## CaNiF6 in R-3, +1.5% uniaxial strain along [1-100]
r2SCAN+rVV10 results
computed lowest direct bandgap: 2.355 eV